Task: estimate the r2SCAN molecular dynamics result for the recoil ejection of Hf from the surface of bare amorphous HfO2 (kick along the outward normal to the Hf atom, which has 5 Hf-O bonds to the surface and lies 1.85 Å below the highest atom, 1.19 nm² cell at 0 K, one trajectory after a recoil of 19.41 eV, the departing fragment being the kicked atoms with any ligands that hung on them, less any that have broken away) (remark: may be off, as the trajectory didn't conserve energy well; a learned potential made the glass).
Answer: rise of the leaving fragment at t = 13.03 fs 0.58 Å, rise of the leaving fragment at t = 23.82 fs 1.03 Å, rise of the leaving fragment at t = 38.51 fs 1.56 Å, rise of the leaving fragment at t = 54.97 fs 2.06 Å, rise of the leaving fragment at t = 72.49 fs 2.50 Å and rise of the leaving fragment at t = 98.27 fs 3.00 Å